Calculated properties

Task: estimate the DFT (r2SCAN) result for an In atom (bonded to 6 O; 3.77 Å from the defect) at an O vacancy holding one H (charge -1; as H on metal; the missing O was bonded to 1 In and 2 Zn; nearest metals Zn at 1.8 Å, Zn at 2.0 Å, In at 2.1 Å, In at 3.3 Å and Ga at 3.4 Å) in a-InGaZnO (In:Ga:Zn = 3:1:2) (remark: not checked against measurements; a learned potential made the glass; it may ionize in a larger cell; metals trap two of the electrons, and in HSE06 such forms are almost never as stable as charge +1; without the cell's charged background, about 0.2 eV higher per unit of positive charge; with the core hole its sign may differ).
Answer: ΔE_B(In 1s, initial state) with respect to the pristine-film In average -0.27 eV and change in the atom's initial-state In 1s binding energy on introducing the defect -0.34 eV

Q: What does r2SCAN with semicore states give for an O atom (bonded to 1 In and 2 Ga at 1.82 to 2.14 Å) in a-InGaO (In:Ga = 3:1) (defect-free, quenched sample 8) (remark: such values missed their lab check; a learned potential made the glass)?
A: The ¹⁷O NMR quadrupolar coupling parameter C_Q is 5.85 MHz.

Task: estimate the r2SCAN ΔSCF on r2SCAN+rVV10 geometries result for an N atom (in C8H20N2OTa; bonded to C and Ta) of the adsorbed product of the step O-Ta(NtBu)(NEt2)2* + H2O → O-Ta(NtBu)(NEt2)(OH)* + HNEt2 (earlier: Ta(NtBu)(NEt2)3 binds at O-H and loses NEt2 as HNEt2) on amorphous Ta₂O₅ with a surface OH density of 4.7 nm⁻² (coverage 0.79 per nm²) (remark: not checked against measurements; one small patch, and a learned potential made the glass; the surface is metastable, as it has a lower form; the product may have lower forms).
Answer: core-level N 1s binding-energy shift (relative to N bonded to C and Ta in gaseous Ta(NtBu)(NEt2)3) 0.07 eV, initial-state part of the N 1s shift (relative to N bonded to C and Ta in gaseous Ta(NtBu)(NEt2)3) 0.73 eV and final-state (screening) part of the N 1s shift (relative to N bonded to C and Ta in gaseous Ta(NtBu)(NEt2)3) -0.66 eV

Task: estimate the HISS result for interstitial O in HfZrO4 (Pc) (net spin 0 μB at charge +2 and 1 μB at charge +1, in a metastable form at charge +2) (remark: a lower electronic state was found; one charge is never the lowest (negative U); such values missed their lab check).
Answer: vertical optical emission energy, conduction band to defect, charge +2 before capture 0.75 eV